{"formula": "(001)-oriented KTcO3 surface", "sg": "P21/m, #11", "case": "19.6 Å slab", "xc": "HSE", "remark": "doubtful: it includes the strain energy of another functional's geometry", "surface energy [J m-2]": 0.14}
{"formula": "ScIn2N3", "sg": "Immm, #71", "xc": "r²SCAN", "cell length a [Å]": 3.262, "cell length b [Å]": 4.644, "lattice constant c [Å]": 9.691}
{"formula": "wurtzite ZnS", "case": "Ni at the Zn position (NiZn), on 1 of 18 sublattice sites", "xc": "r²SCAN", "cell length a [Å]": 3.801, "lattice constant c [Å]": 6.221, "average distance from the impurity site to the 4 nearest atoms [Å]": 2.279, "ΔV_atom/V_atom [%]": -0.579}
{"formula": "BSe", "sg": "Fmm2", "case": "sheet, 1 layer", "xc": "rVV10", "calculated minimum direct band gap [eV]": 3.236}
{"formula": "(100)-oriented MgZn2SSe2 surface", "sg": "I-4m2, #119", "case": "4.0 Å slab", "xc": "HSE", "EA [eV]": 3.05}
{"formula": "(100)-oriented Cd2HgTe3 surface", "sg": "Pmn21, #31", "case": "9.2 Å slab", "xc": "Stillinger-Weber (force field)", "surface energy [J m-2]": 0.53}
{"formula": "RhCoNiAl", "sg": "I-4m2, #119", "case": "neutral Ni antisite on the Al site (NiAl), simulation box of 32 atoms", "xc": "r²SCAN", "average outward breathing displacement of the defect's nearest neighbours [Å]": -0.037, "largest host-atom relaxation distance [Å]": 0.085}
{"formula": "IrAu2Zn6", "sg": "C2/m, #12", "xc": "r²SCAN", "cell length a [Å]": 9.001, "cell length b [Å]": 3.839, "lattice constant c [Å]": 8.221, "ρ [g/cm³]": 12.38, "average nearest-neighbor distance [Å]": 2.634, "β angle of the conventional unit cell [°]": 112.4}
{"formula": "Y4Ge7", "sg": "P21, #4", "xc": "HSE", "calculated occupied-unoccupied gap [eV]": 0.000}
{"formula": "In4Sb4SeS3", "sg": "Cm", "xc": "OFR2", "conduction-band effective mass [m_e]": 0.38}
{"formula": "L21 VRu2Ga", "case": "neutral vanadium antisite on the Ga site, simulation box of 32 atoms", "xc": "HSEsol", "mean density of states in a window of roughly ±0.4 eV centred on EF [states/eV per atom]": 0.509}
{"formula": "RbAuF6", "sg": "R-3, #148", "case": "neutral F self-interstitial (F_i), 24-atom supercell, elemental reference states", "xc": "SevenNet-0 (machine-learned potential)", "E_form [eV]": 0.81}